Q: What does PBEsol+DMFT give for monoclinic Li2PdO3 (C2/m, monoclinic)?
A: The maximum PM-phase persistent d-shell moment is 0.000 μB and the maximum instantaneous local moment of a d shell is 1.103 μB.

Q: What does PBEsol+DMFT give for hexagonal Ti4RuAlN2 (P-6m2, hexagonal)?
A: The maximum PM-phase persistent d-shell moment is 0.103 μB, the maximum instantaneous local moment of a d shell is 1.554 μB and the quasiparticle mass enhancement factor m*/m_b is 1.159.

Task: estimate the PBEsol+DMFT result for orthorhombic TiB (Pnma, orthorhombic).
Answer: maximum PM-phase persistent d-shell moment 0.099 μB, maximum instantaneous local moment of a d shell 1.576 μB and quasiparticle mass enhancement factor m*/m_b 1.143

Task: estimate the PBEsol+DMFT result for orthorhombic K2PdSe2 (Immm, orthorhombic).
Answer: maximum PM-phase persistent d-shell moment 0.012 μB and maximum instantaneous local moment of a d shell 0.737 μB

Q: What does PBEsol+DMFT give for rhombohedral VS2 (R-3m, rhombohedral) ((0001) in-plane biaxial strain of +1.6%)?
A: The maximum PM-phase persistent d-shell moment is 0.423 μB, the maximum instantaneous local moment of a d shell is 1.828 μB and the quasiparticle mass enhancement factor m*/m_b is 1.434.

Q: What does PBEsol+DMFT give for C11b Cr2Al ((110) in-plane biaxial strain of -1.6%)?
A: The maximum PM-phase persistent d-shell moment is 0.251 μB, the maximum instantaneous local moment of a d shell is 1.939 μB and the quasiparticle mass enhancement factor m*/m_b is 1.324.

Task: estimate the PBEsol+DMFT result for tau-MnAl (P4/mmm, tetragonal) ((110) in-plane biaxial strain of -1.6%).
Answer: maximum PM-phase persistent d-shell moment 2.437 μB and maximum instantaneous local moment of a d shell 2.879 μB

Task: estimate the PBEsol+DMFT result for tetragonal NiPdZn2As2 (P-4m2, tetragonal) (+1.5% strain along [100], no Poisson relaxation).
Answer: maximum PM-phase persistent d-shell moment 0.022 μB, maximum instantaneous local moment of a d shell 0.947 μB and quasiparticle mass enhancement factor m*/m_b 1.096

Task: estimate the PBEsol+DMFT result for rhombohedral TiIr3O8 (R-3, rhombohedral).
Answer: maximum PM-phase persistent d-shell moment 0.033 μB, maximum instantaneous local moment of a d shell 1.154 μB and quasiparticle mass enhancement factor m*/m_b 1.002

Q: What does PBEsol+DMFT give for trigonal Fe2CoIr6 (P-31m, trigonal)?
A: The maximum PM-phase persistent d-shell moment is 1.956 μB, the maximum instantaneous local moment of a d shell is 2.475 μB and the quasiparticle mass enhancement factor m*/m_b is 2.614.

Q: What does PBEsol+DMFT give for tetragonal BaCo2GeP (I4mm, tetragonal)?
A: The maximum PM-phase persistent d-shell moment is 0.119 μB, the maximum instantaneous local moment of a d shell is 1.394 μB and the quasiparticle mass enhancement factor m*/m_b is 1.240.

Task: estimate the PBEsol+DMFT result for HfTiZn2 (Fm-3m).
Answer: maximum PM-phase persistent d-shell moment 0.212 μB, maximum instantaneous local moment of a d shell 1.725 μB and quasiparticle mass enhancement factor m*/m_b 1.189

Q: What does PBEsol+DMFT give for orthorhombic HfMoB2 (Amm2, orthorhombic) (cell parameters taken from TaMoB2)?
A: The maximum PM-phase persistent d-shell moment is 0.014 μB, the maximum instantaneous local moment of a d shell is 1.700 μB and the quasiparticle mass enhancement factor m*/m_b is 1.053.

Q: What does PBEsol+DMFT give for YZrTi2P2 (I4mm)?
A: The maximum PM-phase persistent d-shell moment is 0.234 μB, the maximum instantaneous local moment of a d shell is 1.645 μB and the quasiparticle mass enhancement factor m*/m_b is 1.171.

Task: estimate the PBEsol+DMFT result for tetragonal HfTiN (P4/nmm, tetragonal).
Answer: maximum PM-phase persistent d-shell moment 0.152 μB, maximum instantaneous local moment of a d shell 1.613 μB and quasiparticle mass enhancement factor m*/m_b 1.179

Task: estimate the PBEsol+DMFT result for Mn3Fe5 (R32).
Answer: maximum PM-phase persistent d-shell moment 3.242 μB and maximum instantaneous local moment of a d shell 3.489 μB